Calculated properties

With DFT-r2SCAN, we obtain for CdHgMg$_{2}$SSe$_{3}$ in Cm, No. 8 a directionally averaged hole effective mass (harmonic mean) of 0.364 m₀ and a mixing energy relative to Cd$_{2}$Mg$_{2}$SSe$_{3}$ and Hg$_{2}$Mg$_{2}$SSe$_{3}$ in the P3m1 structure of 1.264 meV/atom.
With DFT-HSE06, we obtain for CaIn$_{2}$PbBr$_{6}$ in R3, No. 146 a directionally averaged hole effective mass (harmonic mean) of 2.740 m₀.
Calculations on CdBeZnHgTe$_{4}$ in I$\bar{4}$, No. 82 with DFT-PBEsol yield a directionally averaged hole effective mass (harmonic mean) of 0.179 m₀, a Hill shear modulus of 21.07 GPa, a modulus of elasticity (Hill average) of 55.15 GPa, a C$_{11}$ of 67.50 GPa, a C$_{12}$ of 39.58 GPa and a C$_{13}$ of 38.71 GPa.
Calculations on Mg$_{4}$Te$_{3}$S in Amm2, No. 38 with WC+SOC yield a directionally averaged hole effective mass (harmonic mean) of 0.433 m₀.
Calculations on a sheet of W2S3Te in C2/m (3 layers) with rVV10 yield a directionally averaged hole effective mass (harmonic mean) of 0.699 m₀.
Calculations on Pb$_{2}$ZrSnO$_{6}$ in R3, No. 146 with mBJ yield a directionally averaged hole effective mass (harmonic mean) of 1.129 m₀.
Calculations on SrB$_{2}$C$_{2}$ in I4/mcm, No. 140 with DFT-PBEsol yield a directionally averaged hole effective mass (harmonic mean) of 0.513 m₀, a Hill shear modulus of 96.82 GPa, a modulus of elasticity (Hill average) of 234.5 GPa, a C$_{11}$ of 383.9 GPa, a C$_{12}$ of 196.5 GPa and a C$_{13}$ of 26.09 GPa.
With DFT-PBEsol, we obtain for MgZnGeO$_{4}$ in Imma, No. 74 (remark: doubtful) a directionally averaged hole effective mass (harmonic mean) of 1.354 m₀.
Calculations on LaYSbO4I in I4/mmm with DFT-r2SCAN yield a directionally averaged hole effective mass (harmonic mean) of 3.490 m₀ and a mixing energy relative to LaY$_{2}$O$_{4}$I and LaSb$_{2}$O$_{4}$I in the P4/mmm structure of -53.18 meV/atom.
Calculations on AgTeI in C2/m, No. 12 with DFT (LDA) yield a directionally averaged hole effective mass (harmonic mean) of 1.468 m₀.
With DFT-HSE06, we obtain for CuAg2TaSSe3 in Cm a directionally averaged hole effective mass (harmonic mean) of 0.853 m₀.
With LAK, we obtain for Ba$_{3}$Sr$_{3}$BiSb$_{2}$Cl$_{3}$ in Cm, No. 8 a directionally averaged hole effective mass (harmonic mean) of 0.643 m₀.
Calculations on Ag$_{3}$AsO$_{3}$ in R3c, No. 161 with WC yield a directionally averaged hole effective mass (harmonic mean) of 1.311 m₀.
Calculations on Cd$_{3}$Zn$_{2}$S$_{3}$Te$_{2}$ in I$\bar{4}$m2, No. 119 with DFT (LDA) yield a directionally averaged hole effective mass (harmonic mean) of 0.157 m₀.
With DFT-HSE06, we obtain for Cs$_{3}$BiTe$_{3}$ in R3m, No. 160 a directionally averaged hole effective mass (harmonic mean) of 1.411 m₀.
Calculations on MgHg$_{2}$SSe$_{2}$ in Cmc2$_{1}$, No. 36 with DFT-r2SCAN yield a directionally averaged hole effective mass (harmonic mean) of 0.266 m₀.